Computed values

At the ωB97X-D3(BJ) level, the exchange reaction HfH3(CH3O)(g) + SiH4(g) → HfH4(g) + SiH3OCH3(g) shows a r(Hf–O) of the reacting bond in the first reactant of 1.88 angstrom, a Mayer bond order (MBO) of the reactive Hf–O bond in the first reactant of 1.14, an atomic charge of Hf in the first reactant from Hirshfeld population analysis of 0.73 e, an internuclear distance of the reacting Si–H bond in the second reactant of 1.48 angstrom, a BO_Mayer(Si–H) of the reacting bond in reactant 2 of 0.96 and a Hirshfeld partial charge on the Si atom of the second reactant of 0.29 e.